formula, space group, functional, remark, net moment [μB/atom]
Ti3Rh5, Pbam, DFT (PBE), -, 0.00
Ca₂MnReO₆, "R3, No. 146", DFT (r2SCAN), -, 0.00
LaBN, "Cmcm, No. 63", DFT (r2SCAN), -, 0.00
Rb₄Sn, "Im3̄m, No. 229", DFT (r2SCAN), -, 0.00
GdPt₂BeSi, "I4mm, No. 107", DFT (PBE), -, 0.00
Sm2Mg5Ni2Cd, C2/m, DFT (r2SCAN), 4f moments left out, 0.00
LiAgO2, Imm2, r2SCAN+rVV10, -, 0.00
Sr3SnSe4, Fmm2, r2SCAN+rVV10, -, 0.00
ZnGeI₄, "Pm, No. 6", r2SCAN+D4, -, 0.00
ZnSO₄ (zinc sulfate), "I4̄2m, No. 121", r2SCAN+rVV10, -, 0.00
Tl6AsCl3, R-3c, r2SCAN+rVV10, -, 0.00
Cs₂HgTiF₆, "Fm3̄m, No. 225", r2SCAN+U, -, 0.00
Mn₄Fe₄Co₇Si₅, "R3m, No. 160", DFT (r2SCAN), -, 1.21
CaAl₂O₄ (monocalcium aluminate), "P2/c, No. 13", DFT (r2SCAN), -, 0.00
LaAc3Fe4O12, R32, r2SCAN+U, -, 0.00
LuYMn4, F-43m, DFT (r2SCAN), -, 0.00